Crystal	Symmetry	Theory	Nearest-neighbour bond length d(Hg–Br) [angstrom]
mercury(II) bromide	P-3m1	r2SCAN+rVV10	2.82